Computed values

ZnBiCa2O5 (#36) by r²SCAN -> mean Bader basin volume (Ca) 12.0 Å³, mean Bader basin volume (Bi) 16.0 Å³, mean Bader basin volume (Zn) 11.1 Å³, mean Bader basin volume (O) 14.6 Å³
YTlCs2Br6 (#14) by r2SCAN+rVV10 -> electrons per atom (filled shells, Cs 5p) 6.0, band centre from the valence band top (filled shells, Cs 5p) -6.91 eV, electrons per atom (filled shells, Tl 6s) 1.9, band centre from the valence band top (filled shells, Tl 6s) -3.22 eV, electrons per atom (filled shells, Tl 6p) 0.8, electrons per atom (filled shells, Y 4d) 1.7